amorphous indium gallium oxide with an atomic In:Ga ratio of 1:5, O atom (neighbours Ga at 1.83 Å (which has 4 O), Ga at 1.84 Å (4 O), In at 2.19 Å (6 O)), defect-free, quenched sample 6, 1 eV broadening, energy scale calibrated to ZnO's measured peak by LAK with a full core hole on r2SCAN geometries (remark: not checked against measurements; a learned potential made the glass) → O K-edge absorption intensity at the top of peak 1 of 2 (as a cross section) 1.06 Mb, cross section at the 2nd of 2 maxima in the O K-edge NEXAFS 0.37 Mb
aqueous-phase reaction SiH3-SiH3 + HF2⁻ (Si–Si cleavage, Si cluster model), 2 further explicit waters, etchant at 1 mol/L, associative path by DLPNO-CCSD(T)/CBS//B3LYP-D4 plus ωB97M-V/SMD solvation (remark: this method missed its lab check) → activation free energy at 25 °C (largest rise from the reactants or any earlier minimum) 107.2 kJ mol⁻¹, log10(k_Eyring/s⁻¹) per bond at 25 °C with 1 mol/L etchant -6.0
Si(100)-(2×1), with one H on each dimer atom, band of the rock of CH3 bonded to Si (mixed with the antisymmetric Si-C stretch of CH3 bonded to Si; the 2nd highest in wavenumber of 3 such; 2 modes per cell) at the reacting site after the step Si-H* + SiMe3(NMe2) → Si-SiMe3* + HNMe2, 1.2 nm² cell by PBEsol (remark: not checked against measurements; the product may have lower forms) → out-of-plane IR intensity per cell 1.4 km/mol
substitutional yttrium on an tantalum site in a-Ta50Si20N30, mean over sites by PBEsol on r2SCAN geometries (remark: not checked against measurements; a learned potential made the glass) → E_f of the substitutional defect relative to bulk Y and bulk Ta -0.22 eV
alpha-quartz SiO2, gallium-on-silicon substitution next to a zirconium-on-silicon substitution (Ga_{Si}–Zr_{Si}), net spin 2 μB at charge +1 and 1 μB at charge 0, in a metastable form at charge +1 by r2SCAN (remark: the same atoms are lower as another defect; one charge would lose its carrier to a band; depends on the cell's size; such barriers missed their lab check, and real ones can be far lower) → classical activation energy for hole capture at charge 0, from the CC diagram 0.23 eV
H_i defect in amorphous In-Sn-Zn oxide, cation ratio In:Sn:Zn = 1:1:1, 150-atom sample no. 1 by HISS + transition-state theory with r2SCAN prefactors (remark: a learned potential made the glass; the activation energy is too high, to judge by measurements on In-Ga-Zn oxides) → diffusion activation energy of the defect (charge state +1, 100–400 °C) 1.66 eV, log10 of the diffusion pre-exponential factor D0 in cm²/s, charge state +1, 100 to 400 °C -1.0
α-Al2O3 in R-3c, nitrogen-on-oxygen substitution next to a copper interstitial defect (N_{O}–Cu_{i}), charge +2, spin 1, about C1 symmetry, nucleus: O with 4 Al at 1.90 to 2.08 Å and 1 Cu at 2.01 Å, 2.01 Å from the atom with the most spin by PBEsol on HSE06 geometries → ¹⁷O hyperfine coupling (Axx + Ayy + Azz)/3 -9.01 MHz, axial component of the ¹⁷O hyperfine tensor, (A∥ − A_iso)/2 -5.60 MHz, nuclear quadrupole coupling constant of ¹⁷O 2.06 MHz, Voronoi spin population of the atom 0.058 electrons
Ir(C2H4)2(acac) adsorbed on Ir(211) precovered with 1.6 acac per nm², 1.82 nm² cell, acac: acetylacetonate by RPBE//rev-vdW-DF2 (remark: the same calculation in rev-vdW-DF2 missed its lab check on clean surfaces; the layer has a lower arrangement that the search missed; the search may have missed a lower arrangement of the layer) → adsorption energy, with more negative values meaning stronger binding 0.26 eV
reaction Hf(N(CH3)2)3(NH3)(Cp)* → Hf(N(CH3)2)3(Cp)* + NH3* on Hf/N-terminated HfN(100) by rev-vdW-DF2 (remark: this method puts whole depositions too far uphill) → ΔE_rxn (species adsorbed separately) -0.51 eV
elementary step PF3* + * → PF2* + F* on Rh(100) by r2SCAN+rVV10//rev-vdW-DF2 (remark: not checked against measurements) → ΔE_rxn (species adsorbed separately) -0.06 eV
amorphous indium gallium oxide with an atomic In:Ga ratio of 1:2, In atom (bonded to 6 O at 2.14 to 2.36 Å), defect-free, quenched sample 4 by r2SCAN with semicore states (remark: such values missed their lab check, which had only other elements; a learned potential made the glass; the sign means little, as η is near 1) → indium-115 quadrupolar coupling C_Q 111 MHz
amorphous indium zinc oxide with an atomic In:Zn ratio of 1:2, O atom (neighbours Zn at 1.86 Å (which has 4 O), Zn at 1.98 Å (3 O), In at 2.07 Å (5 O); 2.67 Å from the defect) at interstitial H (charge -1; as H on metal; nearest metals Zn at 1.6 Å, In at 2.2 Å, Zn at 2.4 Å, Zn at 3.1 Å and In at 3.3 Å) by r2SCAN ΔSCF (remark: not checked against measurements; a learned potential made the glass; usually not the lowest form at this charge; without the cell's charged background, about 0.2 eV higher per unit of positive charge) → oxygen 1s core-level binding energy minus its mean value in the film without defects -0.54 eV
the reaction SiH4* → SiH3* + H* on Mo(321) precovered with 7.2 Cl per nm², 1.11 nm² cell by harmonic transition-state theory on optB88-vdW//rev-vdW-DF2 (remark: the same calculation in rev-vdW-DF2 missed its lab check on clean surfaces' barriers; an adsorbed state may be short-lived; it may split as it lands) → log10 kf(200 °C) in s⁻¹ 13.0, log10 kf(300 °C) in s⁻¹ 13.1, log10 kf(400 °C) in s⁻¹ 13.1
bilayer of a-ZrO2 on top of a-Al2O3, O atom (bonded to 4 Zr at 2.11 to 2.36 Å; 2.2 Å from the defect's centre; 5.9 Å into the amorphous ZrO2 from the interface) at an O vacancy (charge +1; spin moment 1 μB; 5.6 Å into the amorphous ZrO2 from the interface) in a stack by HSE06 (remark: one small model of the interface; includes a wider rearrangement of the stack) → IAO partial charge on O in the ground state -0.81 e
reaction Cu(iPr-amd)* → Cu(CH3CH(CH3)NC(CH2)NCH(CH3)CH3)* + H* on Al/Cu-terminated η2-CuAl(001) (axes b < c < a), iPr-amd: N,N'-diisopropylacetamidinate by harmonic transition-state theory on rev-vdW-DF2 (remark: this method missed its lab check on barriers) → log10 kf(200 °C) in s⁻¹ 1.8, log10 kf(300 °C) in s⁻¹ 3.7, log10 kf(400 °C) in s⁻¹ 5.1, log10 of the reverse rate constant in s⁻¹ at 300 °C, per site at unit coverages 4.4, log10 of the reaction probability per incident gas molecule at 300 °C 0.0
the gas-phase ligand exchange WH(CH3)5 + AlH3 → WH2(CH3)4 + AlH2(CH3) by PW6B95-D3(BJ)//ωB97X-D3(BJ) (remark: not checked against measurements; the saddle lies below the separated products) → enthalpy barrier at 298 K with respect to the free reactants on the singlet potential energy surface -127.9 kJ mol⁻¹
amorphous indium zinc oxide with an atomic In:Zn ratio of 1:1, O atom (bonded to 1 In and 3 Zn; 3.65 Å from the defect) at interstitial H (charge -1; as H on metal; nearest metals Zn at 1.7 Å, Zn at 1.7 Å, Zn at 2.1 Å, In at 3.4 Å and Zn at 3.5 Å) by HSE06 on r2SCAN geometries (remark: such values missed their lab check; a learned potential made the glass; usually not the lowest form at this charge; includes a lasting rearrangement of the glass) → ¹⁷O quadrupole coupling constant (C_Q) 1.75 MHz
reaction SiCl* → Cl* + Si* on Si-terminated TaSi2(10-12) precovered with 11.8 Si per nm², 1.53 nm² cell by harmonic transition-state theory on rev-vdW-DF2 (remark: this method missed its lab check on clean surfaces' barriers; the surface itself rearranges; the layer rearranges into a higher form than its reference, and a lower one may exist) → log10 kf(200 °C) in s⁻¹ 4.2, log10 kf(300 °C) in s⁻¹ 5.7, log10 kf(400 °C) in s⁻¹ 6.7, log10 of the reverse rate constant in s⁻¹ at 300 °C, per site at unit coverages 3.3
reaction NiCp2(g) + 3 SiH2Cl2(g) → NiSi(s) + 2 CpH(g) + 2 SiHCl3(g) + H2(g) by ωB97M(2) with measured sublimation enthalpies and rev-vdW-DF2's formation energy of the solid (remark: the same calculation in ωB97M-V missed its lab check) → change in enthalpy on reaction, ΔH, at 298 K -1.10 eV
amorphous multicomponent oxide with In, Ga and Zn cations in a mole ratio of 2:3:1, O atom (bonded to 2 In and 1 Ga; 3.84 Å from the defect) at interstitial H (charge -1; as H on metal; nearest metals In at 1.7 Å, In at 3.0 Å, Ga at 3.1 Å, Ga at 3.3 Å and Ga at 3.6 Å) by LAK on r2SCAN geometries (remark: such values missed their lab check; a learned potential made the glass; usually not the lowest form at this charge) → ¹⁷O quadrupole coupling constant (C_Q) 4.52 MHz
Pd2Si in P-62m, osmium-on-palladium substitution (Os_{Pd}), the lowest of the inequivalent sites by RPBE on r2SCAN geometries (remark: not checked against measurements) → defect formation energy of dissolved Os, chemical potentials fixed by bulk Os and bulk Pd 1.45 eV
gaseous MoCl5(hmds), name: (bis(trimethylsilyl)amido)pentachloromolybdenum by binary-encounter-Bethe (BEB) theory on G0W0 levels//ωB97X-D3(BJ) (remark: not checked against measurements) → peak value of the total electron ionisation cross-section Q_ion 51.4 Å², electron energy E_max at peak ionization cross section 68 eV
amorphous multicomponent oxide with In, Ga and Zn cations in a mole ratio of 1:2:1, Ga atom (bonded to 4 O; 3.48 Å from the defect) at interstitial H (charge -1; as H on metal; nearest metals Ga at 1.6 Å, In at 2.1 Å, Zn at 2.9 Å, Zn at 3.4 Å and Zn at 3.4 Å) by HSE06 on r2SCAN geometries (remark: such values missed their lab check; a learned potential made the glass; usually not the lowest form at this charge; includes a lasting rearrangement of the glass; the sign means little, as η is near 1) → C_Q(⁷¹Ga) 18.6 MHz
H-free amorphous silicon oxycarbide (9% C) with one extra Ag atom, Fermi level at mid-gap by DD-PBE0 on r2SCAN geometries (remark: not checked against measurements; the glass is a bond-switching model) → most stable charge state 1 e